Calculations on Ge substituting for Ga, with H added, near the a-HfO2/a-InGa3Zn2O8 interface (a-InGa3Zn2O8 side of interface 1, d = 3.3 Å) with HSE06 (remark: one site in one model; includes a wider rearrangement of the stack; not checked against measurements) yield a hydrogen binding energy with respect to interstitial H 4.9 Å into amorphous InGa3Zn2O8 (positive = bound), Fermi level at the valence-band maximum of amorphous InGa3Zn2O8 of -0.19 eV, a binding energy relative to interstitial H 4.9 Å into amorphous InGa3Zn2O8, bound positive, midgap Fermi level of amorphous InGa3Zn2O8 of -0.19 eV and an E_b(H) referenced to H interstitial 4.9 Å inside a-InGa3Zn2O8, bound > 0, E_F = E_C of a-InGa3Zn2O8 of -0.19 eV.